First-principles data

formula & space group & method & density of states within about 0.4 eV of the Fermi energy [states/eV per atom] \\
\hline
V2W & I4/mmm & GAM & 1.218 \\